compound & space group & system & functional & remark & binding energy (positive if they attract) [eV] \\
\hline
Cu & Fm$\bar{3}$m, #225 & Mg-C pair (Mg on Cu's site and interstitial C), 108-site cell, d$_{pair}$ = 2.12 Å, 4 host neighbors in common, CN(C–Cu) = 5 & PBEsol on rescaled r²SCAN geometries & not checked against measurements; may not be converged with the k-mesh & -0.086 \\